First-principles data

Compound & Space group & Functional & Remark & Result \\
\hline
GaAl6As7 & R3m & vdW-DF3-opt2 & - & computed energy gap 1.2 eV \\
CTiW & I4$_1$md, #109 & DFT (PBEsol) & - & average DOS within approximately ±0.4 eV of the Fermi level 0.422 states/eV per atom; polycrystalline shear modulus in the Voigt-Reuss-Hill approximation 118.2 GPa; VRH-averaged elastic modulus E 304.7 GPa; single-crystal elastic constant C11 399.0 GPa; single-crystal elastic constant C12 160.7 GPa; single-crystal elastic constant C13 190.0 GPa \\
Hf$_2$Na$_2$O$_5$ & C2/m, #12 & r2SCAN+D3(BJ) & - & computed E$_g$ (direct) 4.072 eV \\
Ag3AlIn2Te6 & C2 & DFT (PBEsol) & without LO-TO splitting & highest optical phonon frequency at Γ 305 1/cm \\